Simulation summary

Task: estimate the r2SCAN+rVV10 result for the reaction Si-O + HF → Si-F + H-O of one molecule with one Si-O bond in amorphous Zn2SiO4 (at one 1.65 Å bond picked as typical, with the attacked Si bonded to 4 O, and the leaving O to 1 Si and 2 Zn at angles of 117° and 134° to the bond, with the molecule beside it, before it reacts) (remark: a learned potential made the glass).
Answer: leaving-group distance d(Si–O_lg) at the attacked Si 1.65 Å, distance between the attacked Si and the F of the molecule 5.15 Å, distance between the F of the molecule and the transferred H 1.05 Å and leaving O–transferred H separation 3.69 Å

Q: What does r2SCAN with semicore states give for an O atom (bonded to 2 In and 1 Zn at 1.93 to 2.11 Å) in InGaZnO4 (amorphous, quench rate = 270 K/ps) (undefected host, quenched structure no. 2) (remark: such values missed their lab check; a learned potential made the glass)?
A: The ¹⁷O C_Q is 5.47 MHz.

Task: estimate the HISS result for near-interfacial V_O defect containing 2 added H atoms, a-HfO2 on a-In2O3 (1.0 Å from interface 1 on the amorphous HfO2 side) (remark: one site in one model; a lower structure may be missing; the passivant doesn't stay bonded at the defect; not checked against measurements).
Answer: reaction energy of passivation with H2 as the atomic reservoir, EF at midgap of amorphous In2O3 (negative if exothermic) -4.06 eV

Q: What does ωB97M-V/C-PCM//B3LYP-D4 give for Ge-Si bond oxidation in an aqueous medium with Br2 as the oxidizing agent (SiGe represented by a Ge(SiH3)(OH)2-SiH3 cluster) (3 extra explicit waters, c(etchant) = 1 mol/L, oxidation in one step) (remark: this method missed its lab check; the change with temperature is unreliable; ωB97M-V's barriers for Ge and SiGe are far above those from measured etch rates)?
A: The log10 of the Eyring rate constant per bond (s⁻¹) at 80 °C and 1 M etchant is -1.8.

Task: estimate the r2SCAN+rVV10 result for a 4-atom Mo cluster on β-Si3N4(10-10) with 4.5 NH2 and 4.5 NH per nm² (lowest-energy structure found, unreacted with the surface) (remark: this method missed its lab check; may include a change of the surface itself; rests on an intact structure that is metastable against reacting with the surface).
Answer: Eb/n relative to isolated adatoms (positive = attractive) 2.10 eV, E_(N−1) + E1 − EN (adsorbed clusters and isolated adatom) 3.39 eV, formation energy per atom relative to the bulk metal 3.15 eV, energy released per atom on forming the adsorbed cluster from free gas-phase atoms (positive if exothermic) 2.84 eV and energy required to break up into separate 2- and 2-atom clusters on the surface 2.71 eV

Task: estimate the HSE06 ΔSCF on r2SCAN+rVV10 geometries result for an O atom (bonded to C; one of 5 alike) of intact adsorbed Mo(CO)6 on hydroxylated (-111) face of monoclinic-phase ZrO2 bearing 4.5 bridging OH groups per square nanometer (at a coverage of 0.75/nm²) (remark: not checked against measurements).
Answer: core-level O 1s binding-energy shift (relative to O bonded to C in gaseous hexacarbonylmolybdenum) -0.53 eV

Task: estimate the DFT (LDA) result for a perovskite superlattice with SrTiO3 and CaHfO3 layered parallel to the (111) plane (1 and 1 cation planes in turn, stress-free, space group Pc, pseudocubic axes a ≤ b ≤ c, single domain at 0 K and fixed strain) (remark: the same calculation in r2SCAN+rVV10 missed its lab check; the cell is polar, so this may be a frozen ferroelectric's response; omits the quantum motion that keeps real SrTiO3 non-polar).
Answer: lowest eigenvalue of ε(0) 41.5, intermediate principal static dielectric constant 45.4 and largest principal component of the total (electronic + ionic) static dielectric tensor 48.6

Task: estimate the r2SCAN+rVV10 result for the reaction [C2H3O2]* + Ru(acac)3 → acac* + [C2H3O2]Ru(acac)2 (Ru(acac)3 = tris(acetylacetonato)ruthenium) at a full inhibitor layer of acetic acid (bound by AcOH + OH* → C2H3O2* + H2O; 3.4 per nm²), less one molecule per cell, on OH-terminated amorphous SiO2 (4.1 OH nm⁻²) (surface cell area 1.45 nm²) (remark: one patch of a glass that a learned potential made; the slab has a lower form).
Answer: Bader charge on the reacting Si atom in the transition state 3.33 e and Bader charge on the reacting Ru atom in the transition state 1.70 e